formula	system	theory	remark	harmonic ν(O-H) [1/cm]	O–H bond length [Å]	net Bader charge of H [e]
interstitial H in a-InGaZnO₄ at a reduced density of 4.75 g/cm³	charge state +1, H forms a hydroxyl on an O with two Zn neighbours (1.96, 2.02 Å) and one In (2.52 Å), nearest other O 3.31 Å from H	r2SCAN	a learned potential made the glass; this method's wavenumbers just missed their lab check	3805	0.963	0.59